Calculated properties

compound	symmetry	functional	result
SrPdAu2	R-3m, No. 166	DFT (r2SCAN)	L* (CIELAB colour) 78; a* (CIELAB colour) 1; b* coordinate in CIELAB colour space 1; C* value in CIELAB color space 2
SrAg3Sn	Cm	DFT (r2SCAN)	first-neighbor distance r(Ag–Sn) 2.72 Å; first-neighbor distance r(Sr–Ag) 3.39 Å
RbCON4H	P-1, No. 2	hybrid DFT (HSE06)	theoretical Eg^dir 5.22 eV; theoretical SOC-corrected band gap 5.21 eV
FeRh8	I4/mmm, No. 139	DFT (r2SCAN)	d(log moment)/d(log volume) 1.27; K 261 GPa